First-principles data

Compound & Symmetry & Functional & Direction-averaged hole mass m$_h$ (harmonic mean) [m₀] \\
\hline
KLiS$_2$ & P3m1 & r2SCAN & 1.234 \\